DFT results

## monoclinic hafnium oxide, complex formed by a hydrogen interstitial defect and a substitutional niobium impurity at the hafnium site, most stable configuration of each charge state
DFT-HSE06 results
remark: the supercell may bias an open shell's anisotropy; not checked against measurements
lowest diagonal component of the elastic dipole tensor in its principal axes, for charge state +1 and a Fermi level at the valence band edge (positive if it swells the crystal): -4.0 eV
middle principal elastic dipole moment at charge +1, Fermi level at VBM (sign convention: positive expands the crystal): -1.4 eV
most positive principal value of the elastic dipole tensor for charge state +1, Fermi level pinned at the VBM (positive for an expansive defect): 2.5 eV